Computed values

LiZrSbS4 (Imma) | r²SCAN | m*h,∥c 0.24 m_e | hole effective mass along the a axis 0.41 m_e | b-axis hole effective mass 0.60 m_e
C15H8ClNO2 (P-1) | r2SCAN+rVV10 shifted to the HSE06 gap | principal refractive index at 589 nm (31° from b) 1.56 | refractive index at 589 nm in a direction 34° from the a axis 2.10 | RI at 589 nm (48° from the c axis) 2.45
Na4CaU3N8 (R-3m) | r²SCAN | cell volume per atom 14.6 Å³ per atom
C13H9N2O3ReS (P-1) | r2SCAN+rVV10 | EFG Vzz (Re) 4.28 ×10²¹ V/m² | Re quadrupolar asymmetry parameter ηQ 0.91 | Re quadrupolar coupling constant CQ (absolute value) 201 MHz | position of the highest-frequency peak in the rhenium NQR spectrum 53.8 MHz | EFG Vzz (S) 17.1 ×10²¹ V/m² | S quadrupolar asymmetry parameter ηQ 0.79
MgScInCl6 (P-31c) | r2SCAN+rVV10 | E_form -2.07 eV per atom
Ti3Al5 (Pmmm) | r²SCAN | unscreened Drude ħω_p 3.84 eV | lowest of the three principal unscreened plasma energies 3.49 eV | lowest-energy plasmon 16.61 eV | plasmonic figure of merit −ε′/ε″ at 633 nm 0.02 | absorptance averaged over the solar spectrum in the opaque limit 43 % | daylight transmittance of a 10 nm film 24 %
LaZnAsSe (R-3m) | r2SCAN+rVV10 | EFG Vzz (La) 6.02 ×10²¹ V/m² | La quadrupolar asymmetry parameter ηQ 0.00 | La quadrupolar coupling constant CQ (absolute value) 30.0 MHz | position of the highest-frequency peak in the lanthanum NQR spectrum 6.42 MHz | EFG Vzz (Zn) -0.97 ×10²¹ V/m² | Zn quadrupolar asymmetry parameter ηQ 0.00
tetragonal Pr2MoO6 (I4_1/acd) | r²SCAN | mean Bader basin volume V_Bader of Pr 17.2 Å^3 | mean Bader basin volume V_Bader of Mo 9.9 Å^3 | mean Bader basin volume V_Bader of O 14.6 Å^3
Na2Cu2ThS4 (C2/m) | r²SCAN | EFG Vzz (Na) 0.71 ×10²¹ V/m² | Na quadrupolar asymmetry parameter ηQ 0.11 | Na quadrupolar coupling constant CQ (absolute value) 1.79 MHz | position of the highest-frequency peak in the sodium NQR spectrum 0.896 MHz | EFG Vzz (Cu) 1.21 ×10²¹ V/m² | Cu quadrupolar asymmetry parameter ηQ 0.32
B2 ZrCo (Pm-3m) | r²SCAN | ε2 at 0.5 eV excluding the intraband (Drude) term 16 | ε2 at 0.75 eV excluding the intraband (Drude) term 18 | ε2 at 1 eV excluding the intraband (Drude) term 16 | ε2 at 1.25 eV excluding the intraband (Drude) term 14 | ε2 at 1.5 eV excluding the intraband (Drude) term 14 | ε2 at 2 eV excluding the intraband (Drude) term 16
CaAu2GaGe (P4/nmm) | r²SCAN | Re(ε) at 633 nm -3.8 | imaginary permittivity ε″ at 633 nm 14
RbNpO2(CO3) (Pmn2_1) | r2SCAN+U | spontaneous magnetization 0.16 T
Zn2MnTa2O8 (C2/c) | r2SCAN+U | me* 4.60 m_e
La2Pt3As (Fmmm) | r²SCAN | occupation n_4s per As atom 1.6 | occupied As 4s band centre relative to EF -11.47 eV | occupation n_4p per As atom 3.6 | occupied As 4p band centre relative to EF -3.60 eV
CaFeSn3 (I4mm) | r²SCAN | Drude plasma frequency 3.52 eV | root-mean-square Fermi velocity 4.87 ×10⁵ m/s | bulk resistivity × electron mean free path 22.6 ×10⁻¹⁶ Ω m² | ħω_p,min 3.34 eV | largest principal value of ωp 3.61 eV | product of resistivity and electron mean free path along the most favourable axis 21.7 ×10⁻¹⁶ Ω m²
YRuIn2 (Cmcm) | r²SCAN | reflectance dip wavelength 740 nm | reflectance at the dip 48 %
Ba2NbO3N (Immm) | r²SCAN | bulk modulus B 120 GPa
Au6Zn5Sn (P2/m) | r²SCAN | mean Bader basin volume V_Bader of Au 20.5 Å^3 | mean Bader basin volume V_Bader of Zn 11.8 Å^3 | mean Bader basin volume V_Bader of Sn 18.1 Å^3
Co2IrGa3 (P4/mmm) | r²SCAN | EFG Vzz (Co) -1.84 ×10²¹ V/m² | Co quadrupolar asymmetry parameter ηQ 0.00 | Co quadrupolar coupling constant CQ (absolute value) 18.7 MHz | position of the highest-frequency peak in the cobalt NQR spectrum 4.01 MHz
BaY2Zn3 (P4/mmm) | r²SCAN | E_form -0.29 eV per atom
BaLaCuSe3 (Pnma) | r2SCAN+rVV10 | cell volume per atom 27.6 Å³ per atom
RhIr (P4/mmm) | r²SCAN | unscreened Drude ħω_p 9.98 eV | lowest of the three principal unscreened plasma energies 9.85 eV | plasmonic figure of merit −ε′/ε″ at 633 nm 0.81 | absorptance averaged over the solar spectrum in the opaque limit 18 % | daylight transmittance of a 10 nm film 8 % | spectral width of the hyperbolic regime 0.00 eV
Cs6InAs3 (P2_1/m) | r2SCAN+rVV10 | me* 0.32 m_e
La2PdPt3P4 (P-4m2) | r²SCAN | unscreened Drude ħω_p 3.79 eV | lowest of the three principal unscreened plasma energies 2.81 eV | lowest-energy plasmon 16.91 eV | absorptance averaged over the solar spectrum in the opaque limit 49 % | daylight transmittance of a 10 nm film 33 % | spectral width of the hyperbolic regime 0.00 eV